DFT results

## Ca-Sn co-doped wurtzite AlN with 4.17% Ca and 4.17% Sn on the cation sites, zero stress, single Al44Ca2Sn2N48 SQS, lowest-energy unconstrained switching path found, 48 f.u. reversed
DFT (PBEsol) results
remark: not checked against measurements
switching barrier: 83.1 meV per formula unit

## polar orthorhombic (Pca21) ZrO2 with Mg on 6.25% of the cation sites and Mo on 6.25% of the cation sites, σ = 0, Zr28Mg2Mo2O64 SQS (one configuration), homogeneous P reversal through P4_2/nmc
HSE06 on r²SCAN+rVV10 geometries results
remark: not checked against measurements
switching barrier: 16.4 meV per formula unit

## polar orthorhombic (Pca21) HfO2 with Sr on 6.25% of the cation sites and compensating vacancies on 3.12% of the O sites, film orientation (001), biaxial strain -2%, one Hf30Sr2O62 SQS, switching path: uniform, polar ↔ spacer layer swap
r²SCAN+rVV10 results
remark: not checked against measurements
switching barrier: 86.5 meV per formula unit
energy of the reversed state relative to the start, with the dopants left in place: 70.1 meV per formula unit
spontaneous polarization (half the charge switched along c): 52.0 μC/cm²

## wurtzite-structure GaN with 25% of its cation sites occupied by Nd, zero stress, single Ga36Nd12N48 SQS, lowest-energy unconstrained switching path found, 48 f.u. reversed
r2SCAN meta-GGA results
remark: not checked against measurements; the saddle is unconfirmed
switching barrier: 66.0 meV per formula unit

## wurtzite-structure ZnO with 25% of its cation sites occupied by Ca, (0001) film, -2% biaxial strain, Zn36Ca12O48 SQS cell, homogeneous polarization switching via the h-BN-like structure
HSE06 on r²SCAN+rVV10 geometries results
remark: not checked against measurements
switching barrier: 278.5 meV per formula unit

## wurtzite-structure AlN with 33.3% of its cation sites occupied by Y, (0001) film, -3% biaxial strain, Al32Y16N48 SQS cell, homogeneous polarization switching via the h-BN-like structure
DFT-LDA results
remark: not checked against measurements
switching barrier: 476.1 meV per formula unit
energy of the reversed state relative to the start, with the dopants left in place: 3.6 meV per formula unit

## polar orthorhombic (Pca21) Hf0.5Zr0.5O2 with Er on 6.25% of the cation sites and compensating vacancies on 1.56% of the O sites, (111) film at 0% biaxial strain, one quasi-random Hf15Zr15Er2O63 cell, uniform polarization reversal through the tetragonal structure
DFT-LDA results
remark: not checked against measurements
switching barrier: 42.3 meV per formula unit
energy of the reversed state relative to the start, with the dopants left in place: 13.1 meV per formula unit
spontaneous polarization (half the charge switched along c): 51.6 μC/cm²

## polar orthorhombic (Pca21) Hf0.5Zr0.5O2 with Sr on 3.12% of the cation sites and compensating vacancies on 1.56% of the O sites, (111) film, -3% biaxial strain, Zr16Hf15SrO63 SQS cell, homogeneous polarization switching via the tetragonal phase
r²SCAN+rVV10 results
remark: not checked against measurements; the tetragonal structure is distorted
switching barrier: 49.1 meV per formula unit
energy of the reversed state relative to the start, with the dopants left in place: 47.6 meV per formula unit
spontaneous polarization (half the charge switched along c): 51.5 μC/cm²
spontaneous polarization (normal to the film): 31.0 μC/cm²